formula & symmetry & theory & remark & formation energy [eV per atom] \\
\hline
SrCa$_2$WN$_4$ & Pmn2$_1$, No. 31 & vdW-DF2 & - & -1.58 \\
Hf$_3$Zr$_3$CoBi$_2$ & P$\bar{6}$2m, No. 189 & TPSS & doubtful: it includes the strain energy of another functional's geometry & -0.38 \\